DFT-PBEsol predicts that Ni2Co2RuSi10 (I4mm) (under 12 GPa) has a volume of 12.4 Å^3/atom.
MACE-MPA-0 (machine-learned potential) predicts that Ti2Zr3Pb5O15 (R3m) (+2.4% biaxial strain parallel to (0001), zero out-of-plane strain) has an elastic strain energy of 14.49 meV atom⁻¹ and an average in-plane normal stress (+ tensile, − compressive) of 6.309 GPa.
rev-vdW-DF2 gives Sn3VS7Se (P3m1) a lattice parameter a of 3.622 Å, a c lattice constant of 23.39 Å, a mass density of 4.438 g/cc and a mean distance to the closest neighbouring atom of 2.553 Å.
PET-MAD-S 1.6+D3(BJ) (machine-learned potential) gives WMoO4 (P-6m2) (-0.5% uniaxial strain along [1-100]) a volume of 11.6 Å^3/atom.